First-principles data

| Compound | Space group | Case | Theory | Remark | Result | measured |
|---|---|---|---|---|---|---|
| In4NPAs2 | P3m1 | - | GFN1-xTB (tight binding) | without LO-TO splitting | highest optical phonon frequency at Γ 420 cm-1 | - |
| PtS2O6F2 | P-3 | - | TM | doubtful: it includes the strain energy of another functional's geometry | E_f -1.04 eV atom⁻¹ | - |
| C18H8N4O2 | C2/m | +2% uniaxial strain along [100], other dimensions held | HSE06+D3(BJ) | - | theoretical VBM–CBM gap 2.86 eV | - |
| AgAuCaO2 | C2/c | - | WC | - | CBM effective mass 0.94 mₑ | - |
| NiV2S6 | C2/m | - | PBEsol+DMFT | - | largest long-lived d-shell local moment in the paramagnetic state 0.434 Bohr magnetons; max. d-shell μ_inst 1.828 Bohr magnetons; effective mass enhancement 1.373 | - |
| wurtzite CdTe | P63mc | +3% shear strain between [0001] and [11-20] | DFT-HSE06 | - | mean nearest-neighbour distance 2.837 Å; minimum first-shell distance around Te 2.837 Å; maximum distance from Te to its first-shell neighbors 2.847 Å | - |
| ScTaN2O | P4mm | - | WC | doubtful | directionally averaged hole effective mass (harmonic mean) 0.579 mₑ | - |
| ScTiFe2 | P4/mmm | - | DFT-r2SCAN | doubtful | theoretical VBM–CBM gap 0.00 eV | - |
| YPdAl5 | P4/mmm | -0.5% uniaxial strain along [100] | DFT-HSE06 | - | V/N 18.1 A^3/atom | - |
| Ba4Rh2AgAuN2 | P4/mmm | P4/mmm order with 0% unlike pairs | r2SCAN+SOC | doubtful: it includes the strain energy of another functional's geometry | relative energy E_rel (reference: I4/mmm ordering) -1.517 meV/atom | - |
| Ga4NPAs2 | P-4m2 | - | GFN1-xTB (tight binding) | - | bulk elastic modulus 67 GPa | - |
| Cu2InGa4 | C2/m | -3% biaxial strain in the (100) plane | DFT-r2SCAN | - | D(E) averaged from about 0.2 eV below to about 0.2 eV above E_F 0.301 states/eV per atom; mean biaxial stress (tension positive) -3.739 GPa | - |
| LaCoPb | P4/nmm | - | PBEsol+SOC | - | total magnetic moment per atom 0.28 μ_B/atom | - |
| FeCu7 | Fm-3m | - | DFT-r2SCAN | - | total magnetic moment per atom 0.37 μ_B/atom | - |
| NbPdSi | Imma | - | MACE-MPA-0 (machine-learned potential) | - | V/N 15.0 A^3/atom | - |
| zeta phase FeZn13 | - | - | SCAN | - | D(E) averaged from about 0.4 eV below to about 0.4 eV above E_F 0.264 states/eV per atom | - |
| Sc5Sb4O | Immm | - | DFT-PBEsol | doubtful: it relaxed to a cell whose proportions differ from the given one's by over 8% | V/N 21.5 A^3/atom | - |
| AuCuPdSn | Ama2 | - | r2SCAN+rVV10 | - | D(E) averaged from about 0.2 eV below to about 0.2 eV above E_F 0.359 states/eV per atom | - |
| BaZrO3 | P21/m | on the lattice of BaTiO3 | DFT (LDA) | - | CBM effective mass 0.57 mₑ | - |
| Ir2Co3PtAl2 | Pmmm | +1% biaxial strain in the (001) plane | HISS | - | theoretical VBM–CBM gap 0.00 eV | - |
| Ga4AlAs3Sb2 | Imm2 | at 1 GPa | DFT-HSE06 | - | lattice constant a 4.129 Å; b-axis length 4.130 Å; c 29.10 Å; crystal density 5.180 g/cm³; mean nearest-neighbour distance 2.514 Å; minimum first-shell distance around Al 2.471 Å | - |
| KPbBr3 | R-3c | - | mBEEF | - | V/N 38.6 A^3/atom | - |
| Lu2InSi2 | Immm | on the lattice of Lu2AlSi2 | DFT-PBEsol | - | D(E) averaged from about 0.2 eV below to about 0.2 eV above E_F 0.363 states/eV per atom | - |
| SiO2 | P6322 | -0.8% uniaxial strain along [0001] | HSE06+BSE | - | binding energy E_b of the lowest-energy direct exciton 1.317 eV; 589 nm refractive index with excitonic contributions included 1.503 | unstrained SiO2 (quartz, P3121): refractive index = 1.54 (natural); unstrained SiO2 (α-quartz, P3121): exciton binding energy = 0.6 eV (single crystal, approximate, absorption edge minus first exciton peak) |
| Hf2ZrVMn2Si4 | Cm | - | DFT-HSE06 | - | theoretical VBM–CBM gap 0.00 eV | - |
| Sc8Te3Se9 | C2 | +4.5% biaxial strain in the (010) plane | DFT-HSE06 | - | theoretical smallest valence-to-conduction band gap at the same k-point 1.283 eV; E_strain 28.13 meV/atom; mean biaxial stress (tension positive) 3.670 GPa | - |
| CuMnO2 | P-1 | - | PET-OMat-S (machine-learned potential) | - | G_VRH 48.15 GPa; Young's modulus E in the Hill approximation 126.6 GPa; Poisson's ratio (Hill) 0.315; v_L (polycrystal) 5.881 km/s; polycrystalline transverse sound velocity 3.056 km/s; elastic Debye temperature θ_D 443.3 K | - |
| Pt2Al3 | P-3m1 | +0.75% shear strain between [0001] and [1-100] | DFT-r2SCAN | - | mean nearest-neighbour distance 2.510 Å; minimum first-shell distance around Pt 2.493 Å; maximum distance from Pt to its first-shell neighbors 2.983 Å | - |
| ScCsMo2O8 | P-3m1 | - | PBEsol0 | - | theoretical VBM–CBM gap 6.03 eV | - |
| Bi7SbS12 | Pm | - | PBEsol+D3 | doubtful: it includes the strain energy of another functional's geometry | E_f -0.57 eV atom⁻¹ | - |
| Rh2NiCu2Al5 | Cm | - | SevenNet-l3i5 (machine-learned potential) | - | E_f -0.62 eV atom⁻¹ | - |
| 1T-WS2 | - | - | revTPSS | - | D(E) averaged from about 0.2 eV below to about 0.2 eV above E_F 0.387 states/eV per atom; average v_F 4.367 10⁵ m/s | - |